Calculated properties

Task: estimate the r2SCAN+rVV10 result for Cl$_4$O$_2$RbRe in Cm, #8 (ISPIN = 1).
Answer: volume 24.5 Å³/atom

Q: What does r2SCAN+rVV10, averaged at 300 K give for AlI$_5$Pb in I$\bar{4}$, #82?
A: The mean hole mass is 0.34 mₑ.

Task: estimate the HSE06 result for Br$_5$InSn$_2$ in I4/mcm, #140.
Answer: calculated band gap 2.80 eV

Q: What does r²SCAN give for CaPb2AuO6 in Cmmm?
A: The volume is 14.7 Å³/atom.

Task: estimate the evGW0 from r2SCAN result for Ba2SrNbO5(OH) in P1.
Answer: least direct gap by evGW0 5.98 eV

Task: estimate the r2SCAN+rVV10 result for NbNiTe$_5$ in Cmcm, #63.
Answer: highest plasma frequency of any direction 4.05 eV and ratio of the highest to the lowest plasma frequency 2.90

Q: What does r²SCAN give for CoLiNbS$_4$ in P3m1, #156 (remark: the magnetic order is undecided)?
A: The largest atomic moment is 0.15 μB, the magnetisation is 0.05 T, the size of the spin polarisation at Fermi level is 40 % and the lead of parallel spins over the best other order is 1 meV per magnetic atom.

Task: estimate the r2SCAN+rVV10 result for CdCsLuSe$_3$ in Cmcm, #63.
Answer: volume 30.2 Å³/atom

Q: What does r2SCAN+rVV10 give for ClH$_2$K$_4$ in R$\bar{3}$m, #166?
A: The formation energy is -0.79 eV/atom.

Q: What does LDA give for LiOsP in P4/nmm?
A: The depth of absorption at 30.4 nm by TDDFT is 39.9 nm, the depth of absorption at 58.4 nm by TDDFT is 12.1 nm, the reflectance at 30.4 nm by TDDFT is 0.41 %, the reflectance at 58.4 nm by TDDFT is 18.7 % and the depth of absorption at 30.4 nm over that at 58.4 nm is 3.3.

Task: estimate the r²SCAN result for BaPtN in P42/mmc.
Answer: formation energy -0.77 eV/atom

Task: estimate the r²SCAN result for LiMgPdRh in P3m1, #156.
Answer: density 6.86 g/cm³, energy above competing phases 153 meV/atom, cohesive energy 3.52 eV/atom and states at Fermi level 0.37 per eV per atom

Task: estimate the r²SCAN result for Fe$_2$MnPd in Fm$\bar{3}$m, #225.
Answer: spin polarisation of the current 55 %, lowest plasma frequency of any direction 5.82 eV, highest plasma frequency of any direction 5.82 eV, resistivity times mean free path 8.9 10⁻¹⁶ Ω m², resistivity times mean free path, along the best axis 8.9 10⁻¹⁶ Ω m² and resistivity times mean free path, along the worst axis 8.9 10⁻¹⁶ Ω m²

Task: estimate the linear response in PBEsol, with spin-orbit coupling result for BaPb in Cmcm, #63.
Answer: electron-phonon coupling λ, with spin-orbit coupling 0.23

Q: What does r²SCAN give for TeY in P6$_3$/mmc, #194?
A: The density is 6.05 g/cm³, the cohesive energy is 4.73 eV/atom and the states at Fermi level is 0.621 per eV per atom.

Q: What does r2SCAN+rVV10 give for F$_6$In$_2$LiSc in Fm$\bar{3}$m, #225?
A: The magnetic moment is 0.00 μB/atom.